First-principles data

Q: What does r²SCAN give for Pt$_{2}$GaSi (P2$_{1}$/m, monoclinic)?
A: The volume is 15.5 Å³/atom.

Task: estimate the vdW-DF3-opt2 result for a thin (110)-oriented layer of Pd$_{2}$AuZn (thickness of about 9 Å, with substitution of the outermost Au by Ag).
Answer: density of states within about 0.2 eV of the Fermi level 0.268 states/eV per atom

Q: What does N12 give for a Br dopant on a Te site in TaSiTe (P4/nmm, tetragonal) (substitution level 1/8) (remark: doubtful: it includes the strain energy of another functional's geometry)?
A: The substitution energy is 0.72 eV.

Q: What does LDA give for an O dopant on a N site in Sr$_{3}$IrN$_{3}$ (P6$_{3}$/m, hexagonal) (substitution level 1/12) (remark: doubtful: it includes the strain energy of another functional's geometry)?
A: The substitution energy is -2.87 eV.

Q: What does optB88-vdW give for TaNb$_{7}$N$_{8}$ (P$\bar{6}$m2, hexagonal) (remark: doubtful: it includes the strain energy of another functional's geometry)?
A: The energy of mixing from NbN and TaN in the P63/mmc structure is -2.030 meV/atom.

Task: estimate the r²SCAN result for HgZn$_{3}$Se$_{3}$Te (P3m1, trigonal).
Answer: calculated gap between filled and empty levels 0.000 eV

Task: estimate the HSE06 result for Cs$_{2}$AgAuCl$_{2}$Br$_{4}$ (I4/mmm, tetragonal).
Answer: lattice constant a 7.776 Å, lattice constant c 11.56 Å, density 4.566 g/cm³, mean distance to the nearest neighbour 2.724 Å and shortest distance between two atoms 2.376 Å

Q: What does rVV10 give for a two-dimensional structure of WMoSe$_{2}$Te$_{2}$ (Cm, monoclinic) (number of layers: 2) (remark: doubtful)?
A: The ionization potential is 4.98 eV.

Task: estimate the HSE06 result for Cl substituting for S (site 2 of 3) in Mg2Pb4S3Se3 (P1) (1 in 6).
Answer: calculated widest gap near the Fermi level 0.964 eV and calculated gap between filled and empty levels 0.000 eV

Task: estimate the PBEsol+DMFT result for a (11$\bar{2}$0) slab of Pt$_{7}$Ni$_{2}$ (P$\bar{3}$1m, trigonal) (4.7 Å slab).
Answer: largest lasting moment of a d shell in the paramagnet 0.567 μB, largest instantaneous moment of a d shell 1.076 μB and mass enhancement of the quasiparticles 1.683

Q: What does HSE06 give for a thin (100)-oriented layer of HfPt$_{2}$Cu (t$_{film}$ ≈ 8 Å, surface ∥ parent {110}_tet, Zn replacing the outermost Cu)?
A: The calculated band gap is 0.00 eV.

Task: estimate the HSE06 result for a neutral O interstitial in murdochite-type Mg$_{6}$MnO$_{8}$ (30-atom simulation cell).
Answer: calculated widest gap near the Fermi level 3.312 eV, calculated gap between filled and empty levels 3.312 eV, net spin moment of the cell 6 μB and largest spin moment on one atom 2.724 μB